Simulation summary

Within r2SCAN+D3(BJ), a Sb-on-Sn substitution in monoclinic ZrTi2SnS8 (P2/m) (substituted fraction x = 1/4) is found to have a unit cell dimension a of 6.173 Å, a unit-cell parameter b of 3.537 Å, a cell length c of 11.62 Å, an average distance from the dopant site to its 6 nearest neighbors of 2.540 Å and a relative change in mean atomic volume of 0.137 %.